We ran SCAN0 on CO (Pnma) (at 0.5 GPa) and found that its calculated energy gap is 8.45 eV.